First-principles data

orthorhombic Ti2N2O (#36) | PBEsol | unit cell dimension a 10.02 Å | unit-cell parameter b 5.979 Å | c 5.423 Å | ρ 2.858 g cm⁻³ | average nearest-neighbor distance 1.842 Å | minimum distance from O to its nearest neighbors 1.810 Å
B2 TiRu, under uniaxial strain of -1.2% in the [110] direction | PW91 | computed band gap E_g 0.0 eV; vs observed: unstrained TiRu (B2, Pm-3m): band gap = 0 eV (a metal, no gap)
tetragonal Ta5Ge3 (#140), (001)-plane biaxial strain: +1% | r2SCAN | unit cell dimension a 6.697 Å | c 11.93 Å | ρ 13.93 g cm⁻³ | average nearest-neighbor distance 2.644 Å | minimum distance from Ta to its nearest neighbors 2.601 Å | largest Ta–ligand distance in the first coordination shell 3.151 Å; vs observed: unstrained Ta5Ge3 (α, tetragonal, I4/mcm): a = 6.6, c = 12.01 Å
tetragonal VTaC2 (#123) | optB86b-vdW | V/N 10 Å3/atom